compound & symmetry & system & method & result & experimental value \\
\hline
ZrHf$_2$S$_2$Se$_4$ & C2 & - & BEEF-vdW & hole effective mass (harmonic mean over directions) 0.332 m₀ & - \\
NaGaSiO4 & I-4 & - & MACE-MPA-0 (machine-learned potential) & min. optical phonon freq. at Γ (imag. as negative) 112.8 cm-1 & - \\
Cd4HgS3Se2 & Imm2 & - & LDA & electron band mass 0.06 m₀ & - \\
RbAgPbF$_6$ & P312 & - & GGA-PBEsol & electron band mass 1.00 m₀ & - \\
As$_2$Se$_3$ & C2/m & -1.5% axial strain along [010] at fixed cross-section & rVV10 & calculated band gap 0.5 eV & unstrained As2Se3 (amorphous): optical gap 1.76 eV (298 K, Tauc gap) \\
W$_2$NbSb & P4$_2$/mmc & at the lattice parameters of Ta$_2$NbSb & r²SCAN & basal-plane resistivity due to electron-phonon scattering at 300 K 30.95 micro-ohm cm; 300 K lattice-scattering resistivity along c 32.71 micro-ohm cm; dimensionless electron–phonon coupling λ$_{el}$-ph 0.717; electron mean free path λ (300 K) 3.629 nm & - \\
Ga$_8$PAs$_6$Sb & R3m & at the lattice parameters of Al$_8$PAs$_6$Sb & HSE & calculated E$_g$^dir 0.458 eV & - \\
CsAlBiH & P3m1 & - & SCAN0 & average volume per atom 30 Å³ per atom & - \\